HSE06 run on Zr₂MoPd (space group P4/mmm), in the Ta₂MoPd lattice finished: lowest zone-center optical phonon frequency (negative if imaginary) = 93.02 cm^-1
PBEsol run on InGa₂Al₃As₆ (space group P3m1), +3% biaxial strain parallel to (0001) finished: lowest zone-center optical phonon frequency (negative if imaginary) = 33.91 cm^-1
r²SCAN run on AgBiSTe (space group R3m), in the NaBiSTe lattice finished: lowest zone-center optical phonon frequency (negative if imaginary) = 41.53 cm^-1
PBEsol run on ZrFeRhGa (space group F4̄3m), -0.75% biaxial strain parallel to (001) finished: lowest zone-center optical phonon frequency (negative if imaginary) = 191.3 cm^-1
PBEsol run on Ga₂AlNAs₂ (space group P3m1), in the In₂AlNAs₂ lattice finished: lowest zone-center optical phonon frequency (negative if imaginary) = 51.81 cm^-1
r²SCAN run on Sc₄GaAs₅ (space group Imm2) finished: lowest zone-center optical phonon frequency (negative if imaginary) = 35.38 cm^-1
PBEsol run on RbNaMgCl₄ (space group I4mm) finished: lowest zone-center optical phonon frequency (negative if imaginary) = -69.66 cm^-1, average electronic part of the relative permittivity = 2.653, directionally averaged long-wavelength refractive index = 1.629, double refraction (ne − no) = -0.009
PET-OMAD-S (machine-learned potential) run on Nb₄Mo (space group I4/m), +1% biaxial strain parallel to (001) finished: lowest zone-center optical phonon frequency (negative if imaginary) = 136.1 cm^-1